Simulation summary

Formula  Symmetry  System  Method  Remark  Result
cubic W  Im-3m  In solute substituting for W at the screw dislocation with Burgers vector 1/2⟨111⟩, Burgers vector b = 1/2⟨111⟩, ξ = ⟨111⟩, linear defect density of 1 per 8.2 Å  GGA-PBEsol  -  distance from In to its nearest atom (at the core) 2.72 Å; Löwdin charge of In (at the core) -0.76 e; distance of its best site from the core's centre 1.5 Å; excess Voronoi volume of its best site in the clean core 3.4 %
hexagonal AlN  P6_3mc  substitutional In on the Al site at a mixed-type threading dislocation with b = a + c, b = (1/3)⟨11-23⟩, u = [0001], gliding on (1-100), lowest-energy core of those found, linear defect density 1/(10.0 Å)  r²SCAN  -  distance from In to its nearest atom (at the core, charge 0) 2.17 Å; Löwdin charge of In (at the core, charge 0) 0.96 e; distance of its best site from the core's centre (charge 0) 3.7 Å; excess Voronoi volume of its best site in the clean core (charge 0) 15.1 %
an extra In atom in amorphous Si3N4  -  charge +2, mean over cells' lowest sites  r²SCAN  this method missed its lab check; a learned potential made the glass; the guest binds to a flaw of the glass in some cells  distance from In to its nearest atom 2.19 Å